isolated slab with 8 metal-atom layers built from bulk ferroelectric Pca21 HfO₂ in the (110) orientation, polar axis c, at +1.5% biaxial strain, bare by r²SCAN+rVV10 (remark: not checked against measurements; the k-mesh can miss a band edge) → IP (average of both sides) 6.00 eV, E_vac − E_CBM averaged over both faces 1.65 eV, calculated energy gap (counting any surface states) 4.35 eV
free-standing (011) slab of antipolar orthorhombic (Pbca) ZrO₂ with 8 cation layers, indexed on a 10.1 × 5.3 × 5.1 Å cell, with 3 H2O taken up on each face per 74 Å² cell by one-shot HSE06 on r²SCAN+rVV10 orbitals and geometries (remark: this method missed its lab check; sensitive to the arrangement of H; the k-mesh can miss a band edge) → bulk-referenced ionization potential on the side with the higher vacuum level 7.46 eV, IE from the bulk valence band edge (lower-E_vac face) 7.44 eV
a free-standing (010) film of 6 cation layers cut from monoclinic (P21/c) Hf0.5Zr0.5O2, Hf and Zr in alternate planes, with 3 H2O taken up on each face per 27 Å² cell by r²SCAN+rVV10 (remark: the same calculation in HSE06 missed its lab check; some molecules are loosely bound and turn easily; sensitive to the arrangement of H; the k-mesh can miss a band edge) → bulk-referenced ionization potential on the side with the higher vacuum level 5.79 eV, IE from the bulk valence band edge (lower-E_vac face) 5.72 eV